Compound	Space group	Functional	Remark	Result
triclinic C12H8O3	P-1	r²SCAN+rVV10	-	E_hull 227 meV per atom; cohesive energy (E_coh) 5.43 eV/atom; calculated density 1.56 g/cm³
orthorhombic Ca6InSi2	Immm	DFT (r2SCAN)	-	electron count per formula unit in the interstitial region 0.60
rhombohedral NaDyS2	R-3m	DFT (r2SCAN)	-	electric field gradient Vzz at Na -0.139 ×10²¹ V/m²; Na-site field-gradient asymmetry parameter 0.00; magnitude of e²qQ/h at the Na site 0.351 MHz; position of the highest-frequency peak in the sodium NQR spectrum 0.175 MHz; electric field gradient Vzz at S -0.035 ×10²¹ V/m²; S-site field-gradient asymmetry parameter 0.00
tetragonal Y2Pt4Ga3Sn	P-4m2	DFT (r2SCAN)	-	R at λ = 450 nm 44 %; R at λ = 550 nm 52 %; R at λ = 633 nm 56 %; R at λ = 650 nm 57 %
Y3Ni4Ga4	Immm	DFT (r2SCAN)	-	intraband plasma frequency 4.42 eV; root-mean-square Fermi velocity 4.49 ×10⁵ m/s; ρλ 11.8 ×10⁻¹⁶ Ω m²; minimum plasma energy ħω_p 3.44 eV; ωp,max 4.98 eV; ρλ product along the best axis 8.88 ×10⁻¹⁶ Ω m²
orthorhombic NdEuCuS3	Pnma	hybrid DFT (HSE06)	4f levels left out	theoretical electronic band gap 1.2 eV
monoclinic LaLu3S6	P21/m	DFT (r2SCAN)	-	electron DOS effective mass 0.75 m₀; NC (300 K) 1.6e+19 per cm³; splitting between the lowest and second-lowest conduction bands 0.65 eV; effective mass (holes) 0.64 m₀; valence band DOS mass 0.79 m₀; effective density of states for holes at T = 300 K 1.8e+19 per cm³
orthorhombic LaCuInGa2	Imm2	DFT (r2SCAN)	metallic, and in good metals electrons carry most of the heat	Pugh's ratio B/G 1.86; longitudinal sound velocity vL 4.33 km s⁻¹; shear-wave speed cs 2.42 km s⁻¹; Debye-averaged speed of sound 2.70 km s⁻¹; Debye temperature θD 293 K; lower limit of lattice thermal conductivity 0.68 W/m·K
CrRuIrAl	F-43m	DFT (r2SCAN)	-	occupation n_3p per Al atom 2.3; aluminum 3p band centre (filled states only, valence band top at zero) -4.13 eV
YNiO3	P63cm	r²SCAN+U	-	occupation n_4d per Y atom 1.2; Y 4d-band center vs. EF (occupied states) -3.02 eV; occupation n_3d per Ni atom 8.0; Ni 3d-band center vs. EF (occupied states) -3.70 eV; occupation n_2p per O atom 5.0; O 2p-band center vs. EF (occupied states) -2.54 eV
orthorhombic MgSiAsP	I212121	DFT (r2SCAN)	-	K0 72 GPa
triclinic Ba3As2O6	P-1	DFT (r2SCAN)	-	Pugh's ratio B/G 2.28; longitudinal sound velocity vL 3.97 km s⁻¹; shear-wave speed cs 2.09 km s⁻¹; Debye-averaged speed of sound 2.33 km s⁻¹; Debye temperature θD 261 K; lower limit of lattice thermal conductivity 0.64 W/m·K